{"compound": "SrCuCl4", "space_group": "I4/mcm", "method": "DFT-PBEsol", "remark": "not the ground state", "net spin moment [μ_B/atom]": 0.16}
{"compound": "Hg2Mn2STe3", "space_group": "R3m", "method": "DFT-HSE06", "net spin moment [μ_B/atom]": 1.25}
{"compound": "CeAg2CsCl6", "space_group": "R3", "system": "on the lattice of CsNa2CeCl6", "method": "DFT-HSE06", "net spin moment [μ_B/atom]": 0.10}
{"compound": "AlCo7", "space_group": "Fm-3m", "system": "+1.5% uniaxial strain along [001], other dimensions held", "method": "DFT (LDA)", "net spin moment [μ_B/atom]": 1.18}